Computed values

Compound & Symmetry & Case & Method & Remark & Result \\
\hline
alpha-quartz germanium(IV) oxide & P3$_{1}$21 & phosphorus incorporated on the oxygen sublattice & DD-RSH-CAM & this method missed its lab check & maximum stable charge state, q$_{max}$ 7 e \\
cubic strontium titanium trioxide & Pm$\bar{3}$m & manganese interstitial & r2SCAN with HSE06 band edges & a lower state may be missing; a charge may not be stable; the carriers may be the host's own; a further charge may be stable & maximum stable charge state, q$_{max}$ 7 e \\
ordered Mg$_{0.5}$Zn$_{0.5}$Se & P$\bar{4}$m2 & cobalt incorporated on the magnesium sublattice, an ordered alloy & HSE06 hybrid DFT & a charge may not be stable; this method missed its lab check & maximum stable charge state, q$_{max}$ 0.00 e; lower end of the stable charge-state range -1 e \\
zinc monoselenide & - & molybdenum incorporated on the zinc sublattice & HSE06 hybrid DFT & - & maximum stable charge state, q$_{max}$ 2 e; lower end of the stable charge-state range 0.00 e \\